Calculated properties

1. Ba2 K1 O10 Ta3 in #107: r2SCAN meta-GGA magnetic moment per atom 0.00 μB per atom
2. LuY2Mg3Cu3 in Amm2: r2SCAN meta-GGA modulus of elasticity in shear 23.2 GPa, elastic modulus 62 GPa
3. Cs2CoMnF6 in Fm-3m: r²SCAN+rVV10 energy change from FM to the most stable non-FM ordering -55 meV per magnetic atom
4. Br2 Cl2 O3 S2 in #2: r²SCAN+D4 ΔH_f -0.62 eV/atom
5. Ba1 Cd1 Li3 in #42: r2SCAN meta-GGA ρ_calc 3.18 g cm⁻³, formation energy ΔE_cp relative to the most competing phases 22 meV atom⁻¹, cohesive energy (E_coh) 1.69 eV/atom, electronic density of states at the Fermi level N(E_F) 0.51 per eV per atom
6. Hf2SbS4Br3 in P-3: DFT (PBE) ΔH_f -1.20 eV/atom
7. Br6 N2 Ta1 Tl1 in #8: r²SCAN+rVV10 incompressibility 15 GPa
8. Au1 Cs1 Se3 in #15: vdW-DF3-opt2 ρ_calc 6.16 g cm⁻³
9. Mn2IrGe in P4/mmm: r2SCAN meta-GGA ρ_calc 11.06 g cm⁻³, cohesive energy (E_coh) 4.71 eV/atom, electronic density of states at the Fermi level N(E_F) 0.357 per eV per atom
10. LaNi9Si4 in I4/mcm: r2SCAN meta-GGA ρ_calc 7.50 g cm⁻³, formation energy ΔE_cp relative to the most competing phases 2 meV atom⁻¹, cohesive energy (E_coh) 5.18 eV/atom, electronic density of states at the Fermi level N(E_F) 0.67 per eV per atom
11. As2 P1 Si3 in #38: r2SCAN meta-GGA ρ_calc 2.92 g cm⁻³, cohesive energy (E_coh) 3.97 eV/atom
12. La1 Lu1 S3 in #63: r²SCAN+rVV10 ΔH_f -2.47 eV/atom
13. Br4 Cs2 Mn1 in #62: r²SCAN+U+rVV10 ΔH_f -1.74 eV/atom
14. B3 Lu1 O6 in #29: G0W0 with the Bethe-Salpeter equation (from r²SCAN) G0W0-BSE energy of the first direct exciton 7.74 eV, calculated E_b of the optical-gap exciton 1.31 eV
15. Cr1 F3 Na1 in #15: r2SCAN meta-GGA cell volume per atom 13.1 Å³/atom
16. B2 Mo1 Sn1 Ti5 in #6: DFT (PBE) cell volume per atom 14.7 Å³/atom
17. Co1 Ga3 Hf3 Ni2 in #189: r2SCAN meta-GGA ρ_calc 11.21 g cm⁻³, formation energy ΔE_cp relative to the most competing phases 22 meV atom⁻¹, cohesive energy (E_coh) 5.23 eV/atom, electronic density of states at the Fermi level N(E_F) 0.21 per eV per atom
18. Os1 Re1 Si1 Ti1 in #216: DFT (PBE) ρ_calc 13.44 g cm⁻³, formation energy ΔE_cp relative to the most competing phases 142 meV atom⁻¹, cohesive energy (E_coh) 6.97 eV/atom, electronic density of states at the Fermi level N(E_F) 0.44 per eV per atom
19. Ca1 Co1 Mn1 Si2 in #129: r2SCAN meta-GGA maximum local magnetic moment 3.32 Bohr magnetons, μ_0M_s 0.00 T, absolute spin polarisation at the Fermi level 0.0 %, energy change from FM to the most stable non-FM ordering -98 meV per magnetic atom
20. Al1 Cu1 Se4 Zn2 in #82: HSE06 hybrid DFT calculated bandgap 2.25 eV
21. Ag1 Gd3 O6 in #2: r²SCAN+rVV10 calculated direct band gap 1.44 eV
22. Cl6 Mn1 Ni1 Tl2 in #123: PBE+U maximum local magnetic moment 4.44 Bohr magnetons, μ_0M_s 0.00 T, energy change from FM to the most stable non-FM ordering -60 meV per magnetic atom
23. Cr1 H1 O2 Sr1 in #123: r²SCAN+U+rVV10 frequency of the lowest-lying optic mode at the zone centre 170 cm⁻¹, maximum zone-center phonon frequency without the nonanalytic correction 1414 cm⁻¹
24. delafossite AuAlO2 in #166: HSE06 hybrid DFT calculated bandgap 1.75 eV